First-principles data

[r²SCAN] forsterite (Mg₂SiO₄): magnetic moment = 0.0 μB/atom
[r²SCAN] AlCd₂NaTe₄ [I-42m]: bulk modulus = 34 GPa
[time-dependent r²SCAN] BeS [P63/mmc]: main peak of electron energy loss by TDDFT = 22.0 eV
[GGA-PBEsol] Al₂Ga₂Li₅ [P-3m1]: shear modulus = 40 GPa, Young's modulus = 92 GPa
[HSE] SiC₂N₄ [Pn-3m]: calculated least direct gap = 5.57 eV
[r²SCAN+rVV10] InCsSb₄ [C2], temperature: 300: lattice thermal conductivity in its best direction at 300 K by the Boltzmann equation in r2SCAN = 1.29 W/(m K), mean lattice thermal conductivity with one isotope of each element at 300 K by the Boltzmann equation in r2SCAN = 0.84 W/(m K), share of the heat-carrying phonons' scattering that is by four-phonon collisions at 300 K by the Boltzmann equation in r2SCAN = 12.0 %, free path beyond which half of the heat is carried at 300 K by the Boltzmann equation in r2SCAN = 17.0 nm, lattice thermal conductivity along a at 300 K by the Boltzmann equation in r2SCAN = 1.29 W/(m K), lattice thermal conductivity along b at 300 K by the Boltzmann equation in r2SCAN = 0.82 W/(m K)
[HSE] TaZr₂Sr₂NaN₆ [C2/m]: calculated least direct gap = 1.92 eV, density = 6.58 g/cm³, energy above competing phases = 59 meV/atom
[r²SCAN] fcc NbH₂, (111)-oriented surface: work function = 4.2 eV